r2SCAN-D4 on a saddle from the learned potential OrbMol-v2 run on the gas-phase ligand exchange RuOF4 + AlCl3 → RuOClF3 + AlCl2F (remark: not checked against measurements; DFT didn't confirm this saddle) finished: relative electronic energy of the singlet TS for step 1 of 2 (separated reactants taken as zero) = -82.2 kJ mol⁻¹
r2SCAN+rVV10//rev-vdW-DF2 run on the reaction AlH(Me-amd)* → Al(Me-amd)* + H* on Ir(111), Me-amd: N,N'-dimethylacetamidinate (remark: this method puts whole depositions too far uphill; a bond is so stretched that an adsorbate may be little more than its pieces) finished: ΔE of reaction with adsorbates at infinite separation = 0.13 eV
RPBE//r2SCAN+rVV10 run on pristine TiN(100) surface, reaction MoO2Cl2 → MoO2Cl* + Cl* (dissociative adsorption), 1.16 nm² surface cell (remark: r2SCAN+rVV10 missed its lab check on barriers) finished: surface reaction barrier from the adsorbed reactant, E_act = 0.77 eV, transition-state energy relative to the separated reactants = -1.67 eV, reverse activation energy = 0.35 eV
DFT-r2SCAN run on N on O's site in amorphous In2O3, at an O site originally bonded to In at 2.02 Å, In at 2.10 Å, In at 2.16 Å (remark: a learned potential made the glass; not checked against measurements, and a related check on crystals missed; a single hole may be bound too weakly; one site in one model; in a larger cell the conduction band may take its electrons) finished: correlation energy U = 0.71 eV
RPBE//rev-vdW-DF2 run on *SiHN(C(CH₃)(NCH₃))(CH₃) → *Me-amd + *SiH on CoSi(100) (Co/Si-term.), Me-amd: N,N'-dimethylacetamidinate finished: activation barrier relative to the adsorbed reactant = 0.04 eV
PBEsol ΔSCF on HSE06 geometries run on SiO₂/Si₀.₇₅Ge₀.₂₅(001) strained to Si, O atom (bonded to 2 Si at 1.62 to 1.64 Å with an angle of 133°; 3.4 Å from the defect's centre; 3.0 Å into the amorphous SiO2 from the interface) at an O vacancy (charge 0; 0.7 Å into the amorphous SiO2 from the interface) in a stack (remark: atoms' shifts narrowly missed their lab check; one small model of the interface; the alloy is an ordered stand-in) finished: ΔBE(O 1s) vs. the interior mean of defect-free amorphous SiO₂ = -0.19 eV, initial-state contribution to the O 1s core-level shift relative to the mean line position inside defect-free amorphous SiO₂ = 0.03 eV, final-state contribution to the O 1s core-level shift relative to the mean line inside defect-free amorphous SiO₂ = -0.22 eV
DFT-r2SCAN run on titanium substituted for aluminum at the (112)[11̄0] symmetrical tilt grain boundary in theta-CuAl₂, Al-site substitution, d = 0.9 Å from the GB plane, GB area per solute 0.83 nm² (remark: not checked against measurements) finished: segregation energy from substitutional solution in the CuAl₂ bulk (negative when the solute is bound) = -0.44 eV
PBE0-D3(BJ) run on gas-phase reaction [InH2(NEt2)]2 → 2 InH2(NEt2) (remark: not checked against measurements) finished: ΔH_diss(298 K) = 196.7 kJ mol⁻¹, entropy change of the reaction at 298 K and 1 bar = 229 J/(mol K)
r2SCAN+rVV10 run on Sc/Ta co-doped tetragonal HfO₂ (P42/nmc) with 6.25% Sc and 6.25% Ta on the cation sites, zero stress, one Hf₂₈Sc₂Ta₂O₆₄ special quasirandom structure (SQS) finished: density = 10.205 g/cm³
PBEsol Born charges run on OH-terminated amorphous SiO₂ (4.1 OH nm⁻²), cell's unreacted O-H bonds (2, held in place) around the step O-H* + SiH3(NiPr2) → O-SiH3* + HNiPr2, cell area 1.5 nm² (remark: not checked against measurements; one small patch, and a learned potential made the glass; rough, from few k-points) finished: total IR absorption intensity of these bonds' stretches in the step's initial state (E-field along the surface normal) = 34 km/mol
DFT-r2SCAN run on indium gallium oxide (amorphous, 1 In per 5 Ga), O atom (bonded to 3 Ga at 1.89 to 1.94 Å), quenched, defect-free, sample ID 1 (remark: such values missed their lab check; a learned potential made the glass) finished: C_Q(¹⁷O) = 4.36 MHz, electric-field-gradient (EFG) asymmetry η = 0.27
ωB97X-D3(BJ) run on gas-phase reaction Hf(CH3O)(MeCp)2(CH3) + Si(NH2)4 → Hf(MeCp)2(CH3)(NH2) + Si(NH2)3(OCH3), second reactant: a molecular model of an amino group; surface modeled: silicon nitride finished: length of the reacting Hf–O bond in the first reactant = 1.95 Å, MBO of the reacting Hf–O bond in reactant 1 = 1.03, first reactant's Hirshfeld charge on hafnium = 0.56 e, reacting Si-N bond distance in reactant 2 = 1.72 Å, Mayer bond order of the second reactant's reacting silicon–nitrogen bond = 1.18, q_Hirshfeld(Si) in reactant 2 = 0.46 e